[ωB97M-V/SMD//B3LYP-D4] cleavage of the Si-C bond in SiF3-CH2NH2 by aqueous HF, a cluster model for as-deposited and plasma-treated low-k dielectrics, associative pathway, 3 additional explicit waters, etchant concentration 1 mol/L (remark: this method missed its lab check): relative Gibbs energy of the post-reaction complex (25 °C, separated reactants as zero) = -175.5 kJ mol⁻¹
[B3LYP-D4/C-PCM with no outer waters] [Mg(SO4)(OH)(H2O)4]⁻ in aqueous solution, octahedral, singlet, ligand bound by 1 sulfuryl O; ligand, in any protonation state: sulfate: highest vibrational wavenumber in the harmonic approximation = 3844 cm-1
[r2SCAN+rVV10] parallel bilayer of MgBr2 on GaSe with its upper layer shifted 5/6 of the cell's long diagonal from AbbA AbC stacking, letters read from the bottom, capitals for anions, all layers strained to one lattice, AbbA BcA stacking at 1/3 (remark: not checked against measurements): energy measured from the AbbA BcA stacking sequence = 35.34 meV per unit cell, interlayer distance between facing atomic planes = 3.684 angstrom, potential step (top vacuum minus bottom vacuum) = 58.5 mV
[rev-vdW-DF2] amorphous SiO2 with a surface OH density of 4.1 nm⁻², band of the Si-O stretch of OH bonded to Si (mixed with the motion of the slab's own bonds; 4 modes per cell) at the reacting site after the step O-H* + SiMe3(NEt2) → O-SiMe2(NEt2)* + CH4, simulation cell of 1.5 nm² (remark: one small patch, and a learned potential made the glass; the product may have lower forms): mean bond length ⟨r⟩ of the stretching bonds = 1.628 angstrom
[harmonic transition-state theory on RPBE//rev-vdW-DF2] dissociation of adsorbed AlI3 into adsorbed AlI2 and I on CH2CHCH2-precovered Al/Co-terminated CoAl(110) (3.3 CH2CHCH2/nm²), A = 0.91 nm² (remark: the barrier may be too high, as the path starts above the reactants' lowest state; the saddle has no imaginary mode on a rigid slab; may be too fast, as any rise to the separated fragments isn't counted; the reactant is unbound in this method, so this means little): log10 k_fwd (s⁻¹) at 200 °C = -3.9, log10 k_fwd (s⁻¹) at 300 °C = -1.1, log10 k_fwd (s⁻¹) at 400 °C = 0.8
[binary-encounter-Bethe (BEB) theory on Hartree-Fock orbitals with an ωB97M-V threshold] gaseous SiCpH2, name: (cyclopentadienyl)dihydridosilicon (remark: this method missed its lab check): maximum total electron-impact ionization cross section = 15.0 Å²
[r²SCAN] WS2, primary knock-on tungsten atom, 2H phase, S coordination 6, 150 atoms, 0 K, r2SCAN+rVV10 a and c, Miller-Bravais recoil direction [-0.32 1 -0.68 -0.47], 16° from the nearest bond, impact parameter 0.7 Å relative to the S atom 2.3 Å ahead, one trajectory, recoil energy 18.8 eV (remark: not checked against measurements): stored energy of the relaxed damage = 9.55 eV
[r2SCAN+rVV10] single Co adatom on 3% biaxially tensile-strained Ir(111) (remark: not checked against measurements): E_d (hopping, easiest direction) = 0.272 eV